Formula; Symmetry; System; Method; Mean density of states in a window of roughly ±0.2 eV centred on E_F [states/eV per atom]
hexagonal Mo2Al2C; P6_3/mmc; on the lattice of Mo2Ga2C; BEEF-vdW; 0.426